First-principles data

| Crystal | Case | Functional | Remark | Result |
|---|---|---|---|---|
| aqueous-phase H₂O₂/HCl oxidation of the Si–Si bond in a SiH(SiH₃)₂-SiH₃ cluster representing silicon | +3 explicit H2O, [preassociated etchant] = 1 M, one-step oxidation | ωB97M-V/SMD//B3LYP-D4 | this method missed its lab check | electronic energy of the transition state relative to the separated reactants (2 Si-O bonds form, Si-Si breaks, O-O breaks and 2 H transfers) 88.5 kJ/mol |
| the aqueous oxidation of the Ge-H bond of GeH(SiH3)2-H (a cluster model of SiGe) by H2O2 with NH3 | 3 further explicit waters, etchant at 1 mol/L, its parts already together, one-step oxidation | ωB97M-V/SMD//B3LYP-D4 | this method missed its lab check; probably too high, as this functional overestimates saddles with a long O-O bond | electronic energy of the transition state relative to the separated reactants (Ge-O forms, H-O forms, Ge-H breaks, O-O breaks and H transfer) 107.1 kJ/mol |
| Ti–N bond breaking by OH⁻(aq) in the TiF₃-NHTi(OH)₃ cluster model of an oxidized Ti nitride surface | 3 more waters included explicitly, 1 mol dm⁻³ etchant, proceeds by hydrolysis | ωB97M-V/SMD//B3LYP-D4 | this method missed its lab check; no saddle was found, so a constrained structure stands in for it; includes the metal's uptake of water; the metal may hold too few waters; forms with a further bridge, which can be much lower, were left out | E_el(TS) − ΣE_el(isolated reactants) for Ti–N cleavage -213.1 kJ/mol |
| aqueous-phase H₂O₂ oxidation of the Ge-Ge bond in a Ge(SiH₃)₂(OH)-GeH₃ cluster representing SiGe | 3 additional explicit water molecules, 1 M etchant, single-step oxidation | ωB97M-V/SMD//B3LYP-D4 | this method missed its lab check | electronic energy of the transition state relative to the separated reactants (2 Ge-O bonds form, Ge-Ge breaks and O-O breaks) 87.9 kJ/mol |